DFT results

The etch step (*Si)2SiBr2 + HF(g) → (*Si)SiBr2F + *SiH (HF breaking the Si-Si back bond; once the site has reacted with 1 Br2) on bromine-passivated Si(100)-2×1 surface with one bromine atom on each dimer atom (computational cell spanning 1.18 nm² in the surface plane) was studied in r2SCAN+rVV10 (remark: includes the strain of a crowded layer; one ligand starts as a bridge to another atom), where its length of the new Si-F bond in the product equals 1.62 Å and its length of the new Si-H bond in the product equals 1.50 Å.